DFT results

a collision-limit estimate on r2SCAN-D4//PBE0-D3(BJ) gives the gas-phase reaction SiH3(CH2tBu) → SiH3 + CH2tBu (remark: not checked against measurements) a common logarithm of an upper bound on the high-pressure-limit rate constant in s⁻¹ at 200 °C of -16.3, a common logarithm of an upper bound on the high-pressure-limit rate constant in s⁻¹ at 300 °C of -10.0 and a common logarithm of an upper bound on the high-pressure-limit rate constant in s⁻¹ at 400 °C of -5.7. a collision-limit estimate on CCSD(T)//PBE0-D3(BJ) gives the gas-phase reaction MgCpI → MgCp + I (remark: not checked against measurements) a common logarithm of an upper bound on the high-pressure-limit rate constant in s⁻¹ at 200 °C of -21.4, a common logarithm of an upper bound on the high-pressure-limit rate constant in s⁻¹ at 300 °C of -14.8 and a common logarithm of an upper bound on the high-pressure-limit rate constant in s⁻¹ at 400 °C of -10.1. a collision-limit estimate on r2SCAN-D4//PBE0-D3(BJ) gives the gas-phase reaction W(CO)5(NH3) → W(CO)5 + NH3 (remark: not checked against measurements) a common logarithm of an upper bound on the high-pressure-limit rate constant in s⁻¹ at 200 °C of 2.3, a common logarithm of an upper bound on the high-pressure-limit rate constant in s⁻¹ at 300 °C of 5.0 and a common logarithm of an upper bound on the high-pressure-limit rate constant in s⁻¹ at 400 °C of 6.8. a collision-limit estimate on ωB97M(2)//PBE0-D3(BJ) predicts that the gas-phase reaction TiMe2 → TiMe + Me (remark: not checked against measurements) has a common logarithm of an upper bound on the high-pressure-limit rate constant in s⁻¹ at 200 °C of -12.4, a common logarithm of an upper bound on the high-pressure-limit rate constant in s⁻¹ at 300 °C of -7.3 and a common logarithm of an upper bound on the high-pressure-limit rate constant in s⁻¹ at 400 °C of -3.8. a collision-limit estimate on ωB97M(2)//PBE0-D3(BJ) gives the gas-phase reaction Bi(iPr)3 → Bi(iPr)2 + iPr (remark: not checked against measurements) a common logarithm of an upper bound on the high-pressure-limit rate constant in s⁻¹ at 200 °C of -1.0, a common logarithm of an upper bound on the high-pressure-limit rate constant in s⁻¹ at 300 °C of 2.7 and a common logarithm of an upper bound on the high-pressure-limit rate constant in s⁻¹ at 400 °C of 5.3. a collision-limit estimate on CCSD(T)//PBE0-D3(BJ) predicts that the gas-phase reaction Al(NMe2)2(OH) → Al(NMe2)2 + OH (remark: not checked against measurements) has a common logarithm of an upper bound on the high-pressure-limit rate constant in s⁻¹ at 200 °C of -41.7, a common logarithm of an upper bound on the high-pressure-limit rate constant in s⁻¹ at 300 °C of -31.3 and a common logarithm of an upper bound on the high-pressure-limit rate constant in s⁻¹ at 400 °C of -24.1. a collision-limit estimate on CCSD(T)//PBE0-D3(BJ) predicts that the gas-phase reaction Si(NMe2)3(acac) → Si(NMe2)2(acac) + NMe2 (acac: acetylacetonato) (remark: not checked against measurements) has a common logarithm of an upper bound on the high-pressure-limit rate constant in s⁻¹ at 200 °C of -3.3, a common logarithm of an upper bound on the high-pressure-limit rate constant in s⁻¹ at 300 °C of 0.7 and a common logarithm of an upper bound on the high-pressure-limit rate constant in s⁻¹ at 400 °C of 3.5. a collision-limit estimate on r2SCAN-D4//PBE0-D3(BJ) gives the gas-phase reaction GeCl3(OCH2CF3) → GeCl3 + OCH2CF3 (remark: not checked against measurements) a common logarithm of an upper bound on the high-pressure-limit rate constant in s⁻¹ at 200 °C of -16.0, a common logarithm of an upper bound on the high-pressure-limit rate constant in s⁻¹ at 300 °C of -9.7 and a common logarithm of an upper bound on the high-pressure-limit rate constant in s⁻¹ at 400 °C of -5.2. a collision-limit estimate on PBE0-D3(BJ) gives the gas-phase reaction SiI3 → SiI2 + I (remark: not checked against measurements) a common logarithm of an upper bound on the high-pressure-limit rate constant in s⁻¹ at 200 °C of -2.3, a common logarithm of an upper bound on the high-pressure-limit rate constant in s⁻¹ at 300 °C of 1.0 and a common logarithm of an upper bound on the high-pressure-limit rate constant in s⁻¹ at 400 °C of 3.3. a collision-limit estimate on ωB97M-V//PBE0-D3(BJ) predicts that the gas-phase reaction ZnHBr → ZnH + Br (remark: not checked against measurements) has a common logarithm of an upper bound on the high-pressure-limit rate constant in s⁻¹ at 200 °C of -27.0, a common logarithm of an upper bound on the high-pressure-limit rate constant in s⁻¹ at 300 °C of -19.5 and a common logarithm of an upper bound on the high-pressure-limit rate constant in s⁻¹ at 400 °C of -14.3. a collision-limit estimate on CCSD(T)//PBE0-D3(BJ) gives the gas-phase reaction AlMe(NH2)2 → Al(NH2)2 + Me (remark: not checked against measurements) a common logarithm of an upper bound on the high-pressure-limit rate constant in s⁻¹ at 200 °C of -20.9, a common logarithm of an upper bound on the high-pressure-limit rate constant in s⁻¹ at 300 °C of -14.1 and a common logarithm of an upper bound on the high-pressure-limit rate constant in s⁻¹ at 400 °C of -9.3. a collision-limit estimate on ωB97M-V//PBE0-D3(BJ) predicts that the gas-phase reaction Fe(CO)4(py) → Fe(CO)4 + pyridine (py: pyridine) (remark: not checked against measurements; unsure, as CCSD(T) disagrees; a ground state's spin is unsure) has a common logarithm of an upper bound on the high-pressure-limit rate constant in s⁻¹ at 200 °C of 8.5, a common logarithm of an upper bound on the high-pressure-limit rate constant in s⁻¹ at 300 °C of 10.5 and a common logarithm of an upper bound on the high-pressure-limit rate constant in s⁻¹ at 400 °C of 11.9. a collision-limit estimate on r2SCAN-D4//PBE0-D3(BJ) gives the gas-phase reaction Ir(Me-amd)(CO)2 → Ir(Me-amd)(CO) + CO (Me-amd: N,N'-dimethylacetamidinato) (remark: not checked against measurements) a common logarithm of an upper bound on the high-pressure-limit rate constant in s⁻¹ at 200 °C of -14.9, a common logarithm of an upper bound on the high-pressure-limit rate constant in s⁻¹ at 300 °C of -9.1 and a common logarithm of an upper bound on the high-pressure-limit rate constant in s⁻¹ at 400 °C of -5.0. a collision-limit estimate on ωB97M-V//PBE0-D3(BJ) gives the gas-phase reaction IrCl(PF3)2 → IrCl(PF3) + PF3 (remark: not checked against measurements; unsure, as CCSD(T) disagrees; spin-orbit coupling is treated only roughly) a common logarithm of an upper bound on the high-pressure-limit rate constant in s⁻¹ at 200 °C of -6.0, a common logarithm of an upper bound on the high-pressure-limit rate constant in s⁻¹ at 300 °C of -1.4 and a common logarithm of an upper bound on the high-pressure-limit rate constant in s⁻¹ at 400 °C of 1.8. a collision-limit estimate on ωB97M(2)//PBE0-D3(BJ) predicts that the gas-phase reaction Mo(NtBu)2(OEt)2 → Mo(NtBu)2(OEt) + OEt (remark: not checked against measurements) has a common logarithm of an upper bound on the high-pressure-limit rate constant in s⁻¹ at 200 °C of -21.4, a common logarithm of an upper bound on the high-pressure-limit rate constant in s⁻¹ at 300 °C of -13.9 and a common logarithm of an upper bound on the high-pressure-limit rate constant in s⁻¹ at 400 °C of -8.7. a collision-limit estimate on CCSD(T)//PBE0-D3(BJ) gives the gas-phase reaction SbFCl2 → SbCl2 + F (remark: not checked against measurements) a common logarithm of an upper bound on the high-pressure-limit rate constant in s⁻¹ at 200 °C of -32.3, a common logarithm of an upper bound on the high-pressure-limit rate constant in s⁻¹ at 300 °C of -23.7 and a common logarithm of an upper bound on the high-pressure-limit rate constant in s⁻¹ at 400 °C of -17.7.